Calculated properties

At the LAK on r2SCAN geometries level, an In atom (bonded to 5 O; 3.87 Å from the defect) at an O vacancy holding one H (charge -1; as H on metal; the missing O was bonded to 1 In, 1 Ga and 1 Zn; nearest metals Zn at 1.6 Å, Ga at 2.0 Å, In at 2.5 Å, Ga at 3.2 Å and Zn at 3.7 Å) in underdense amorphous InGaZnO$_{4}$ of density 4.75 g/cm³ (remark: such values missed their lab check, which had only other elements; a learned potential made the glass; metals trap two of the electrons, and in HSE06 such forms are almost never as stable as charge +1) shows a quadrupole coupling C_Q of ¹¹⁵In of -201 MHz.